Task: estimate the r2SCAN+rVV10 result for Si$_{2}$TeSe$_{2}$ [Cc].
Answer: r2SCAN phonon thermal conductivity in the a direction at room temperature from Boltzmann transport theory 0.64 W/m-K, BTE-calculated b-direction phonon thermal conductivity κ$_{ph}$ at room temperature in r2SCAN 0.72 W/m-K, κ$_{ph}$ ∥ c (300 K, BTE, r2SCAN) 0.74 W/m-K, MFP below which phonons contribute 50% of κ$_{lat}$ at room temperature (r²SCAN, BTE) 16.1 nm, Tr(κ$_{L}$)/3 of the isotopically pure material at room temperature (BTE, r2SCAN functional) 0.70 W/m-K and r2SCAN BTE 4ph share of heat-carrying phonon scattering at room temperature 18.6 %